Within r²SCAN, an ordered In0.8Ga0.2Sb(100) slab (I-4m2, #119) (film thickness 7.0 Å) is found to have a surface energy of 0.49 J/m2.
Al8AsP7 (P3m1) was studied in PBEsol, where its volume equals 20.8 Å³/atom.
A neutral vacancy on the sulfur sublattice in PtSSe (C2/m, #12) (36 atoms per supercell, pure elements as reference) was studied in PBE+D3(BJ), where its formation energy equals 2.35 eV.
A 2D sheet of GaSbTe3 was studied in LDA (remark: doubtful), where its work function equals 5.00 eV.
SiGe (Pmma) was studied in PET-OMat-S (machine-learned potential), where its volume equals 21.9 Å³/atom.
Within PBE, a Mg2PBr(11-20) slab (R3m, #160) (film thickness 4.2 Å) is found to have an electron affinity of 3.50 eV.
a RuAg(11-20) slab (P-6m2, #187) (film thickness 8.1 Å) was studied in PET-OMat-S (machine-learned potential), where its surface energy equals 1.21 J/m2.
Within LDA, AlSb is found to have a lattice constant a of 6.106 Å, a density of 4.340 g/cm³, a mean distance to the nearest neighbour of 2.644 Å and a shortest distance between two atoms of 2.644 Å. As measured, it has a = 6.13 Å (single crystal, 300 K) and a density of 4.26 g/cm³ (300 K).